Simulation summary

- trigonal Hf3NbGa2N2 [P3m1, trigonal]: RPA@r2SCAN ΔHf -1.03 eV atom⁻¹
- orthorhombic Sn3CSi2 [Imm2, orthorhombic]: hybrid DFT (HSE06) electronic DOS in a window of about ±0.2 eV centered on the Fermi energy 0.223 states/eV per atom
- orthorhombic InGa2SbAs2 [Imm2, orthorhombic]: PET-OMAD-S (machine-learned potential) K0 54 GPa
- Pb3SrTa2O9 [P63/m]: DFT (PBEsol) Debye temperature (elastic) 208.9 K
- rhombohedral HfSH2 [R3m, rhombohedral]: HSE12s volume per atom 10.7 A^3/atom
- trigonal Ga5AlPAs5 [P3m1, trigonal]: PET-OMat-S (machine-learned potential) volume per atom 23.3 A^3/atom
- trigonal CdO [P3m1, trigonal]: PET-MAD-S 1.6 (machine-learned potential) direction-averaged lattice contribution to the thermal conductivity at 300 K 7.323 W m-1 K-1, lattice thermal conductivity κ⊥ (normal to c) at 300 K 7.901 W m-1 K-1, phonon thermal conductivity along the c-axis at 300 K 6.166 W m-1 K-1, directionally averaged lattice thermal conductivity at 300 K without isotope scattering 7.542 W m-1 K-1
- tetragonal Zn2GeSiAs4 [I-42m, tetragonal]: DFT (PBEsol) K0 71 GPa